First-principles data

| Formula | Symmetry | Case | Method | Average Poisson strain [%] |
|---|---|---|---|---|
| Ga$_2$AlP$_3$ | P3m1 | uniaxially strained by +2.4% along [1-100] | PBEsol | -0.561 |